Calculated properties

MgRu2Sc3 [P4/mmm, No. 123] | PET-OMat-S (machine-learned potential) | lowest optical phonon frequency at Γ (imaginary shown as negative): 78.37 cm^-1
Br4CsIn3 [Cmmm, No. 65] | HSE06 hybrid DFT | theoretical Eg^dir: 2.492 eV
NbRh [Pm-3m, No. 221] | MS2 | N(E) within ~0.2 eV of EF: 1.687 states/eV per atom | Fermi velocity averaged over the Fermi surface: 4.054 10⁵ m/s
Co4PdPt [F-43m, No. 216] | EAM (force field) | incompressibility: 208 GPa